Calculated properties

formula; symmetry; case; method; remark; ionization energy [eV]
rhombohedral KInS2; R-3m, #166; (11-20)-oriented surface, 7.8 Å film; LDA; -; 5.27
trigonal ordered GaSe0.5S0.5; P3m1, #156; sheet, 1 layer; LDA; doubtful; 6.38